Simulation summary

compound	symmetry	case	functional	remark	result
(Fe_Ga + H) near the a-SiO2/a-InGaZnO4 interface (model 2)	-	a-InGaZnO4 side of interface 1, d = 4.1 Å	TASK	one site in one model; shallow levels aren't counted	stable charge state at the VBM of amorphous InGaZnO4 2 e; stable charge state with the Fermi level at the conduction band minimum of a-InGaZnO4 1 e
Ru(0001) (bare) versus SiOCH, represented by methylated amorphous SiO2 with 2.8 Si–CH3 and 1.4 OH per nm²	-	initial uptake of bis(cyclopentadienyl)ruthenium after the inhibitor trimethoxy(propyl)silane (100 Pa; a layer with a one-molecule gap in each cell wherever it stays), precursor partial pressure 10 Pa	transition-state theory on optB88-vdW//r²SCAN+rVV10 (no better than guessing on published processes)	r2SCAN+rVV10 missed its lab check on sticking probabilities; first steps on ideal surfaces, not a film's selectivity; one patch of a glass that a learned potential made; the limits are for a further step that takes 1 s or no time; the slab may have a lower form; this approach missed its lab check on selectivity; uptake on Ru(0001) is rough; uptake on SiOCH may be too low	lower limit of log_10[R_uptake(Ru(0001))/R_uptake(SiOCH)] at 150 °C 17.6; upper limit of log10 of the uptake rate on Ru(0001) over that on SiOCH at 150 °C 19.1
an intermediate of the gas-phase ligand exchange Cu(Me-amd) + AlH3 → CuH + AlH2(Me-amd)	-	singlet, with both the old and the new bonds; Me-amd: N,N'-dimethylacetamidinate	ωB97X-D3(BJ)	-	interatomic distance R(Cu-N) for the bond cleaved during the reaction 1.90 angstrom; Cu–N Mayer BO (bond cleaved in the reaction) 0.59; interatomic distance R(Al-H) for the bond cleaved during the reaction 1.84 angstrom; Al–H Mayer BO (bond cleaved in the reaction) 0.39; r_Cu–H (bond formed during the reaction) 1.55 angstrom; bond order (Mayer) of the Cu–H bond formed on going from reactants to products 0.55
Si0.5Ge0.5(100) with each Si–Ge dimer capped by OH at Si and H at Ge, alternating sides along the row	-	etch step (*Ge)(*GeH)(*Si)Si(OH) + HF(g) → (*Ge)(*GeH)SiF(OH) + *SiH (HF breaking the Si-Si back bond), reacting Si initially bonded to O (1.66 Å), Si (2.36 Å), Ge (2.40 Å) and Ge (2.47 Å), breaking the 2.36 Å bond, cell area 1.22 nm²	r²SCAN+rVV10	one random arrangement of the alloy	difference in outward supercell dipole between the transition state and the starting surface (TS minus surface) -0.10 e Å; Hirshfeld charge at the saddle point on the F atom taking part in the reaction -0.23 e; Hirshfeld charge at the saddle point on the H atom taking part in the reaction 0.00 e; Δμz per cell (surface with adsorbed products − initial surface, z pointing out of the surface) -0.09 e Å
plasma-free ALD of Rh metal on Rh(111) by successive pulses of Rh(CH2CHCH2)3, O2 and H2	-	doses: 10 Pa for 2 s then 100 Pa for 10 s then 100 Pa for 10 s, with 5 s purges	a mean-field microkinetic model on rev-vdW-DF2 (worse than guessing on published processes)	this model missed its lab check; depends on steps whose barriers are unknown; the model has no sink for the precursor's carbon, so any that stays limits growth; the precursor may go on decomposing, so the real window may end far lower; the film may be impure	onset temperature of the ALD window in a scan from 50 to 400 °C 100 °C
SiHI3 adsorbed on the Si-terminated NbSi2(10-12) surface	-	-	r²SCAN+rVV10//rev-vdW-DF2	the same calculation in rev-vdW-DF2 missed its lab check on binding energies; an adsorbate has partly split; some starts fell apart, so it may be short-lived	free energy of adsorption with harmonic vibrational contributions at 200 °C and 10 Pa -0.36 eV; free energy of adsorption with harmonic vibrational contributions at 300 °C and 10 Pa -0.09 eV; free energy of adsorption with harmonic vibrational contributions at 400 °C and 10 Pa 0.17 eV
gas-phase ligand exchange MoH2Cp2 + BCl3 → MoHCp2Cl + BHCl2	-	-	PW6B95-D3(BJ)//ωB97X-D3(BJ)	not checked against measurements	Δ‡H at 298 K (singlet PES, referenced to separated reactants) 28.2 kJ/mol
oxygen vacancy in amorphous In–Zn–O (In:Zn = 1:5)	-	model 1 (150 atoms/cell)	HSE06 hybrid DFT	a learned potential made the glass; not checked against measurements; the RPA puts such levels lower in energy; corrected for the glass's own relaxation	+2/0 transition level depth below the conduction band edge, from the global-minimum site of each charge state -0.17 eV
bare (111) surface of Cu2O	-	ordered monolayer of the carboxylic acid C5H10O2 (R-COOH → RCOO* + H*, R = butyl, H* on a surface anion), molecules packed at 3.23 per nm², 1 to a cell	optB88-vdW on rev-vdW-DF2 geometries	not checked against measurements; a non-stoichiometric surface may be more stable; includes a rearrangement of the surface	reaction energy per molecule relative to the uncoated surface and gas-phase molecules (negative = favorable) -2.02 eV
amorphous mixed oxide of indium, gallium and zinc in the atomic proportions 2:1:1	-	Ga atom (bonded to 4 O at 1.83 to 1.88 Å), no defects, quench #2	LAK on r²SCAN geometries	such values missed their lab check; a learned potential made the glass	quadrupole interaction constant C_Q of the ⁷¹Ga nucleus 11.1 MHz
gas-phase dissociation Te(SiMe3)F⁺ → TeF + SiMe3⁺	-	-	ωB97M-V//ωB97X-D3(BJ)	not checked against measurements	energy change on dissociation at 0 K 0.96 eV
Bi2Ta3S6	No. 193	r2SCAN-relaxed structure	r²SCAN with spin–orbit coupling + Boltzmann transport with a constant mean free path	the same calculation in r2SCAN missed its lab check	low-field ordinary Hall constant at 295 K for a field applied along the a direction (positive if hole-like) 11.4 ×10⁻¹⁰ m³/C; low-field ordinary Hall coeff. (295 K, B ∥ c, n-type negative) 17.3 ×10⁻¹⁰ m³/C; orientation-averaged normal Hall coefficient at 295 K (low field, negative for n-type conduction) 13.3 ×10⁻¹⁰ m³/C
pristine molybdenum (110) substrate	-	surface Mo atom (bonded to 10 Mo, and to C of the adsorbate; 0.1 Å above the adsorbate-free surface's top heavy atom) beside the adsorbed product of the step OMe* → H2C=O* + H* (earlier: OMe is adsorbed alone), θ = 0.89 nm⁻²	r²SCAN on r²SCAN+rVV10 geometries	the product may have lower forms	atoms-in-molecules (AIM) charge on Mo in the ground state 0.17 e; final-state Bader charge of Mo, including the core-hole charge -0.26 e
β-Ga2O3	-	vacancy-vacancy pair (V_O–V_O), 3-fold Ga-coordinated O site (mean distance 1.91 Å) and 4-fold Ga-coordinated O site (mean distance 2.01 Å), total magnetic moment 1 μB for q = +3 and 0 μB for q = +2, metastable configuration for q = +2	HISS	one charge is never the lowest (negative U); the pair isn't bound at some charges; this method missed its lab check	(+3/+2) level relative to the valence band maximum 2.44 eV; (+3/+2) level's depth below the conduction band minimum 2.95 eV
NbRh3	P63/mmc	-	RPBE	not checked against measurements	λe-ph 0.288; a-axis transport EPC constant 0.280; transport electron-phonon coupling constant λtr along c 0.289; ω_log 20.0 meV
gaseous Ru(allyl)I	-	name: (allyl)iodoruthenium	ωB97M-V//ωB97X-D3(BJ)	not checked against measurements	vertical ionization energy 8.06 eV; adiabatic electron affinity 1.93 eV